DFT results

1. NbSi2 thermal ALD (substrate: Si-terminated NbSi2(10-12), first pulse: Nb(N(CH3)2)5, second pulse: SiH3Cl), doses: 10 Pa for 2 s then 100 Pa for 10 s, with 5 s purges: a mean-field microkinetic model on optB88-vdW//rev-vdW-DF2 (worse than guessing on published processes) (remark: this model missed its lab check; growth from the precursor alone may be false; the model has no sink for the precursor's carbon, so any that stays limits growth; saturation is unsure, as dense layers rebuild the surface; no growth of NbSi2, with solid SiC favoured; that may be false, as this functional puts deposition too far uphill; not yet steady) net Nb gain per ALD cycle at a substrate temperature of 300 °C 0.0062 atoms/nm², net Si gain per ALD cycle at a substrate temperature of 300 °C 0.012 atoms/nm²